First-principles data

Task: estimate the r2SCAN on r2SCAN+rVV10 geometries result for a surface Ru atom (bonded to 9 Ru, and to C and W of the adsorbate; level with the adsorbate-free surface's top heavy atom; one of 2 alike) beside the adsorbed product of the step W(CO)6 → W(CO)5* + CO* on clean Ru(0001) (coverage 0.99 per nm²) (remark: the product may have lower forms).
Answer: ground-state Bader charge of Ru -0.07 e and Bader charge on Ru in the core-hole state, including the charge of the hole -0.35 e